Simulation summary

When Ge₃C in R3m, no. 160 is calculated with DFT-PBEsol (remark: without LO-TO splitting), the maximum zone-center phonon frequency (no LO-TO splitting) is 624 cm⁻¹.

We ran HSE06@PBE on neutral antisite Cd on the Sn sublattice (site 3 of 5) in Sn₅CdS₆ in Pm, no. 6 (24-atom supercell) and found that its theoretical largest Eg near the Fermi energy is 1.094 eV and its theoretical HOMO-LUMO gap is 1.094 eV.

We ran r2SCAN+D3(BJ) on a sheet of BiSbS₂I₂ in Pmn2₁, no. 31 (2L) and found that its E_vac − E_CBM is 3.9 eV.

We ran DFT-PBEsol on LaYAl2O6 in I-42m and found that its electron effective mass m* is 0.63 m₀.

When a (0 0 1)-oriented surface of cubic ZrN (6.9-Å-thick slab) is calculated with DFT-PBE, the specific surface energy is 1.4 J m⁻².

We ran DFT-PBEsol on a (11-20)-oriented surface of CoPtOSe in R3m, no. 160 (7.7-Å-thick slab) and found that its specific surface energy is 0.7 J m⁻².

We ran MACE-MPA-0 (machine-learned potential) on the (100) surface of Si3C2Ge in I-4m2 (8.1 Å film) and found that its specific surface energy is 1.5 J m⁻².

When a (0 0 1)-oriented surface of TaCuS₃ in Pnma, no. 62 (17.5-Å-thick slab) is calculated with DFT-PBEsol, the E_vac − E_CBM is 5.2 eV.

When a (0 1 0)-oriented surface of HgCd₂STe₂ in Imm2, no. 44 (6.7-Å-thick slab) is calculated with r2SCAN+rVV10, the E_vac − E_CBM is 4.4 eV.

We ran GLLB-SC on a sheet of α-MoO3 in Pnma (1 layer) and found that its electron effective mass m* is 0.67 m₀.

When neutral antisite La on the Al sublattice in AlLaSi in I4₁md, no. 109 (supercell size: 30 atoms, reference: pure elements) is calculated with AM05 (remark: doubtful: it includes the strain energy of another functional's geometry), the E_form is 2.2 eV.

When AgNaCs₂F₆ in I4/mmm, no. 139 is calculated with DFT-PBE, the formation enthalpy is -2.1 eV atom⁻¹.

We ran DFT (r2SCAN) on a (11-20)-oriented surface of ZnAlInO₄ in R3m, no. 160 (8.2-Å-thick slab) and found that its VBM depth below vacuum is 6.2 eV.

We ran DFT-PBE on a neutral Zn vacancy in spinel SnZn₂O₄ (28-atom supercell) and found that its total spin magnetic moment of the cell is 2 μB and its largest local spin magnetic moment μ_spin is 0.168 μB.

When Ta₂HfSi₆ in C222, no. 21 is calculated with DFT (r2SCAN), the formation enthalpy is -0.5 eV atom⁻¹.

When a (100) film of MnP (about 8 Å thick, with B for the outermost P) is calculated with DFT-PBE, the total magnetic moment per atom is 0.9 μB/atom.

When the (110) surface of YPtSb in F-43m (4.6 Å film) is calculated with DFT (r2SCAN), the average nearest-neighbor distance is 2.678 angstrom, the film thickness measured between the outermost atomic centers is 2.477 angstrom and the shortest interatomic distance is 2.624 angstrom.

When SnSSe in C2 is calculated with DFT-PBE, the lattice parameter a is 13.09 angstrom, the b is 7.634 angstrom and the length of lattice vector c is 7.638 angstrom.

We ran DFT-PBE on a (0001)-oriented surface of TiCoO₃ in R-3, no. 148 (9.3-Å-thick slab) and found that its average nearest-neighbor distance is 1.899 angstrom and its shortest interatomic distance is 1.860 angstrom.

When the (100) surface of HfVSi in P4/nmm (3.6 Å film) is calculated with PET-OMAD-S (machine-learned potential), the specific surface energy is 2.5 J m⁻².

When the (010) surface of Ta3CN2 in Cm (8.9 Å film) is calculated with DFT (r2SCAN), the specific surface energy is 3.1 J m⁻².

When neutral antisite Li on the Ta sublattice in NbTaLi₂O₆ in R3, no. 146 (40-atom supercell) is calculated with HSEsol, the theoretical HOMO-LUMO gap is 0.000 eV, the total spin magnetic moment of the cell is 4 μB and the largest local spin magnetic moment μ_spin is 0.960 μB.

When the (11-20) surface of BiCu in P63/mmc (8.8 Å film) is calculated with DFT (r2SCAN), the D(E) averaged from about 0.2 eV below to about 0.2 eV above EF is 0.273 states/eV per atom.

When Ti₂ZrHfO₈ in Pm, no. 6 is calculated with PBE0, the theoretical band gap Eg is 5.1 eV.

We ran WC on a (0 1 0)-oriented surface of GaAgAsBr in Cc, no. 9 (12.5-Å-thick slab) and found that its VBM depth below vacuum is 4.7 eV.

When a neutral Li vacancy in MnLi₂F₆ in P4₂/mnm, no. 136 (36-atom supercell) is calculated with DFT-PBEsol, the total spin magnetic moment of the cell is 11 μB and the largest local spin magnetic moment μ_spin is 2.616 μB.

We ran DFT (r2SCAN) on YScTaNbO8 in P2 and found that its formation enthalpy is -3.4 eV atom⁻¹.

When a (1 0 1)-oriented surface of theta-CuAl₂ (7.5-Å-thick slab) is calculated with vdW-DF-cx, the work function is 4.4 eV.

When a (1 0 0)-oriented surface of TaYO₄ in P2₁, no. 4 (5.1-Å-thick slab) is calculated with DFT-PBEsol, the theoretical band gap Eg is 3.0 eV. When bulk TaYO4 (phase not stated) is measured, the optical gap is 5.0 eV (luminescence excitation spectrum).

We ran DFT-PBEsol on Al₆SbAs₄P in Cm, no. 8 and found that its bulk modulus B is 71 GPa.

We ran DFT-PBE on a neutral Sn vacancy in GeSiCSn in R3m, no. 160 (supercell size: 28 atoms, reference: pure elements) and found that its E_form is 3.4 eV.

We ran DFT (r2SCAN) on a neutral W vacancy (next to 3 Ge and 7 Si) in W3GeSi5 in Fmm2 (27-atom cell, from the pure elements) and found that its E_form is 2.8 eV.